compound  space group  system  functional  result
FePt2Ga  I4/mmm  +1% uniaxial strain along [001]  PBEsol  D(E) averaged from about 0.2 eV below to about 0.2 eV above EF 0.794 states/eV per atom; average electron speed at the Fermi level 3.065 10⁵ m/s; spin polarization around the Fermi energy -67.55 %; highest spin moment of any atom 2.900 μ_B; mL (most magnetic element) 0.025 μ_B; E(ε) − E(0) 0.676 meV/atom
Ta5Re3  P4/mmm  -  PBEsol  elastic tensor component C33 443.6 GPa; elastic tensor component C44 137.1 GPa; Poisson's ratio from the Hill-averaged bulk and shear moduli 0.287; longitudinal sound speed in the polycrystalline material 4.971 km s⁻¹; polycrystalline shear wave velocity 2.719 km s⁻¹; Debye temperature from elastic wave velocities 355.7 K